| formula | space group | case | functional | remark | isotropic ⁹⁹Tc hyperfine coupling a [MHz] | axial ⁹⁹Tc hyperfine coupling b (A∥ = a + 2b) [MHz] |
|---|---|---|---|---|---|---|
| wurtzite AlN | - | technetium at the aluminum position (TcAl), charge -1, spin 5/2, about C3v symmetry, nucleus: Tc with 4 N at 2.14 to 2.15 Å, part of the defect and with the most spin | DD-PBE0 on HSE06 geometries | transition-metal guests' couplings missed their lab check; the orbital term is left out, and may be large | -259 | 0.36 |
| monoclinic HfO2 | P21/c | Tc on Hf's site, charge 0, spin 3/2, about C1 symmetry, nucleus: Tc with 6 O at 1.93 to 2.16 Å, part of the defect and with the most spin | r2SCAN on HSE06 geometries | transition-metal guests' couplings missed their lab check; the orbital term is left out, and may be large | -338 | 7.24 |
| rutile SnO2 | P42/mnm | Tc on Sn's site, charge 0, spin 3/2, about D2h symmetry, nucleus: Tc with 6 O at 2.02 to 2.03 Å, part of the defect and with the most spin | HSE06 | transition-metal guests' couplings missed their lab check; the orbital term is left out, and may be large | -333 | -5.78 |